First-principles data

With GGA-PBEsol, we obtain for HfSnGeSiO₈ (Imm2) (remark: doubtful: the cell and its end members may not have kept one structure) a HfSn₂SiO₈–HfGe₂SiO₈ mixing energy (Immm endmembers as reference) of 6.604 meV/atom.